1. Al4Sb3As [P-43m], interstitial C, an ordered alloy: HSE06 (remark: a lower state may be missing; this method missed its lab check) highest stable charge 1 e, lowest stable charge -2 e
2. initially bare NbN(100), after adsorbing 15.5 H per nm², reaction H(g) → H(surface), 0.78 nm² cell: rev-vdW-DF2//r2SCAN+rVV10 (remark: not checked against measurements; a rebuilt layer, which a real surface needn't reach) mean reaction energy (from zero up to this coverage) -2.52 eV
3. amorphous gallium-zinc oxide (1:1 Ga:Zn), Zn atom (neighbours O at 1.89, 1.98, 1.99 and 2.20 Å; nearest metal Ga at 2.82 Å; 2.29 Å from the defect) at an O vacancy (charge +2; the missing O was bonded to 2 Ga and 1 Zn; nearest metals Ga at 1.7 Å, Ga at 2.0 Å, Zn at 2.3 Å, Ga at 2.6 Å and Ga at 2.7 Å): HSE06 on r2SCAN geometries (remark: such values missed their lab check; a learned potential made the glass) quadrupole coupling C_Q of ⁶⁷Zn 30.6 MHz, field-gradient asymmetry η 0.47
4. C [Fd$\bar{3}$m], Ar at an interstitial site, neutral charge state, defect density 1×10²⁰ cm⁻³: HSE06 (partly with r2SCAN force constants) + T-matrix and Boltzmann transport (remark: the same calculation in r2SCAN missed its lab check; from a small supercell, whose images affect the defect strongly) lattice thermal conductivity at 300 K (with only the defect's force-constant change, as if it had no mass) 1030 W/(m K)
5. amorphous In2O3, O atom (bonded to 4 In; 3.72 Å from the defect) at interstitial H (charge -1; as a hydroxyl; nearest metals In at 2.7 Å, In at 2.8 Å, In at 2.9 Å, In at 3.2 Å and In at 3.7 Å): r2SCAN (remark: such values missed their lab check; a learned potential made the glass; metals trap two of the electrons, and in HSE06 such forms are almost never as stable as charge +1) quadrupole coupling C_Q of ¹⁷O 2.10 MHz, field-gradient asymmetry η 0.54
6. As1 Ga1, diffusion of interstitial Ca, path: the lowest for long-range travel, charge +2: HSE06 migration barrier 1.50 eV
7. H adatom on Zn(0001): RPBE (remark: the same calculation in r2SCAN+rVV10 missed its lab check on barriers) hopping diffusion barrier in the easiest direction 0.139 eV
8. single Mn adatom on 1.5% biaxially tensile-strained Ru(0001): PBEsol (remark: the same calculation in r2SCAN+rVV10 missed its lab check on metal adatoms) adsorption energy from the free atom (negative if bound) -4.044 eV